Calculated properties

ScPt2In2(100) slab [#59] by r2SCAN meta-GGA => vacuum work function 4.2 eV
BaZnS2(110) slab [#15] by r2SCAN+rVV10 => surface energy per unit area 0.5 J/m²
NiCoRh4O8 [#216] by r2SCAN meta-GGA => density 7.12 g/cm^3, energy relative to competing phases 29 meV per atom, E_coh 4.82 eV atom⁻¹
Tm2Rh3Ge(01-12) slab [#166] by r2SCAN meta-GGA (remark: on (01−12), nearest to Rh) => DFT-r2SCAN energy of side-by-side CH4 dissociation products -0.54 eV